DFT results

| compound | symmetry | case | functional | remark | result |
|---|---|---|---|---|---|
| PbTi2O5 | Pmmn | - | PBEsol | doubtful | conduction-band effective mass 1.39 m_e |
| YSI | Pmmn | - | rVV10 | - | lowest zone-center optical phonon frequency (negative if imaginary) 40.13 1/cm |
| rhombohedral MoNb3O6 | R3 | - | PBEsol | without LO-TO splitting | top zone-centre optical mode 592 1/cm |
| monoclinic Au5Ta | C2/m | at 6 GPa | PBEsol | - | lowest zone-center optical phonon frequency (negative if imaginary) 50.63 1/cm |
| HfZr2GeO8 | C2/m | - | r2SCAN | - | bulk elastic modulus 223 GPa |
| Ti5Ir3 | P4/mmm | - | SCAN+rVV10 | - | density of electronic states g(E) within roughly 0.2 eV on either side of the Fermi level 0.579 states/eV per atom |
| rhombohedral LaLiO2 | R-3m | - | HSE06 | without LO-TO splitting | top zone-centre optical mode 789 1/cm |
| orthorhombic AlZnLa | Imm2 | +2% biaxial strain parallel to (001), zero out-of-plane strain | r²SCAN+SOC | - | density of electronic states g(E) within roughly 0.2 eV on either side of the Fermi level 0.432 states/eV per atom; strain-induced change in total energy 8.159 meV per atom; direction-averaged in-plane stress σip (positive for tension) 2.732 GPa |
| rhombohedral SmLiS2 | R-3m | shear strain of +2.25% between the [0001] and [11-20] directions | HISS | - | largest on-site spin moment 4.998 μB |
| MgGa2SiN4 | I-42m | - | r2SCAN | - | average volume per atom 11 A^3/atom |
| orthorhombic ordered Mg0.25Zn0.75S0.75Te0.25 | Pmn2_1 | - | r²SCAN+D4 | - | directional harmonic mean hole mass ⟨1/mh*⟩⁻¹ 0.513 m_e |
| monoclinic ordered Cd0.25Zn0.5Hg0.25Se0.25Te0.75 | Cm | - | N12 | - | bulk elastic modulus 44 GPa |
| tetragonal Co2GaV | P4/mmm | - | PBEsol | - | density of electronic states g(E) within roughly 0.2 eV on either side of the Fermi level 0.898 states/eV per atom; mean Fermi velocity ⟨vF⟩ 1.906 10⁵ m/s; spin polarization around the Fermi energy 65.06 %; G_Hill 81.47 GPa; E_VRH 217.2 GPa; second-order elastic constant C11 351.2 GPa |
| PdPtIn2 | Fm-3m | - | AM05 | doubtful: it includes the strain energy of another functional's geometry | E_form -0.4 eV per atom |
| rhombohedral Al7P2As5 | R3m | - | HISS | - | calculated band-gap energy 2.3 eV |
| orthorhombic SiS | Cmc2_1 | (010) in-plane biaxial strain of +3% | HSE06+D3(BJ) | - | lowest zone-center optical phonon frequency (negative if imaginary) 33.06 1/cm |